We ran DFT (r2SCAN) on Ca2OBr2 (P21/c) and found that its energy of formation is -2.65 eV/atom.
When Ba17O16 (I4/m) is calculated with optB86b-vdW, the energy of formation is -2.65 eV/atom.